non-crystalline Ta2O5, molybdenum incorporated on the tantalum site by HSE06 (remark: this method missed its lab check; a learned potential made the glass) -> 1σ site-to-site variation in the vertical trap level above E_V, charge state change +1 to 0 0.33 eV, 1σ site-to-site variation in the vertical trap level above E_V, charge state change 0 to +1 0.35 eV, 1σ site-to-site variation in the vertical trap level above E_V, charge state change 0 to -1 0.26 eV, 1σ site-to-site variation in the vertical trap level above E_V, charge state change -1 to 0 0.29 eV, 1σ site-to-site variation in the vertical trap level above E_V, charge state change -2 to -1 0.11 eV